The etch step (*Si)SiCl3 + Cl(g) → *Si• + SiCl4(g) (Cl• breaking the last Si-Si back bond; once the site has reacted with 2 Cl2) on Si0.5Ge0.5(100)-(2×1), with one Cl on each dimer atom (1.22 nm² cell) was studied in r2SCAN+rVV10 (remark: not checked against measurements; includes the strain of a crowded layer; one random arrangement of the alloy; other bonds change too; without the halogen atom's spin-orbit coupling), where its net reaction energy including product desorption, relative to the separated reactants equals -4.21 eV and its reaction energy from the separated reactants to the adsorbed products, before desorption equals -4.53 eV.